Compound	Symmetry	Theory	Computed E<sub>g</sub> [eV]
AlTlSSe	Pm, #6	vdW-DF2	0.0
O1-NiO<sub>2</sub>	-	RS-DDH	2.4